With r2SCAN+rVV10, we obtain for MgSiN2(010) (Pna21) with a V2GaC(0001) (P63/mmc) overlayer a minimum interfacial distance of 1.88 Å and an interfacial dipole energy of 1.39 eV.